Simulation summary

Formula & Case & Method & Remark & Result \\
\hline
orthorhombic In₄Te₃(100) on hexagonal BaAgP(0001) & - & r²SCAN+rVV10 & - & ideal work of separation 1.06 J m⁻²; shortest distance across the interface 2.89 angstrom; interface dipole Δ 2.82 eV \\
interstitial Na at the SiO₂/Si(110) interface, graded model & sheet concentration of 1.59×10¹⁴ atoms/cm² & r2SCAN & includes band bending; an idealized interface; this method failed its lab check & dopant-induced potential step at the SiO₂/Si interface (positive when SiO₂ bands rise relative to Si) -1.77 eV \\
film of cubic RuAl(100) on orthorhombic perovskite NaMgF₃(001) & - & r²SCAN+rVV10 with HSE06 band edges & this method failed a lab check: a barrier's change between two metals on one substrate & Schottky barrier height for electrons 3.06 eV; Schottky barrier height for holes 6.55 eV \\
Y3Si5 on Si(111), with segregated Ga & - & r²SCAN with HSE06 band edges & this method failed its lab check & Schottky barrier height for electrons 0.71 eV; Schottky barrier height for holes 0.41 eV \\
cubic La₂O₃(110) on tetragonal InGaP₂(112) [zincblende (110)] & - & r²SCAN+rVV10 & - & ideal work of separation 1.37 J m⁻²; shortest distance across the interface 1.91 angstrom; interface dipole Δ -2.98 eV \\
Cr(110) on top of Sn-terminated Zr₂SnC(0001) & - & r²SCAN+rVV10 & - & ideal work of separation 3.12 J m⁻²; W_adh (upper limit 2 × metal surface energy) 3.12 J m⁻²; Young contact angle θ_Y 90 deg; interfacial separation 2.40 angstrom \\
Si(001) contacted by α-FeSi₂, with Au segregated at the interface & - & r2SCAN & - & interface energy 1.10 J m⁻² \\
SrZrO3/Sr0.5Ca0.5ZrO3 on NdScO3(001) & - & a dielectric-dependent hybrid+SOC & this method failed a lab check: barrier for electrons & conduction band discontinuity ΔE_c (positive if higher in Sr₀.₅Ca₀.₅ZrO₃) 0.123 eV \\
c-BN(001) contacted by TaPd₃ & - & r2SCAN & - & interface energy 4.06 J m⁻² \\
rhombohedral YOF(0001) on fcc Al(100) & - & r²SCAN+rVV10 & this method missed its lab check & static dielectric constant κ of the film's parent bulk crystal perpendicular to the interface 11.3; bulk ε_∞ of the film material along the surface normal 3.11 \\
film of C15 HfMo₂(111) on cubic Li₃Sb(111) & - & r²SCAN+rVV10 with HSE06 band edges & this method failed a lab check: a barrier's change between two metals on one substrate & Schottky barrier height for electrons 0.47 eV; Schottky barrier height for holes 0.56 eV \\
P63/mmc Hf(0001) on C2/c SrSiO3(10-1) & - & r²SCAN+rVV10 with HSE06 band edges & this method failed a lab check: a barrier's change between two metals on one substrate & Schottky barrier height for electrons 0.92 eV; Schottky barrier height for holes 5.54 eV \\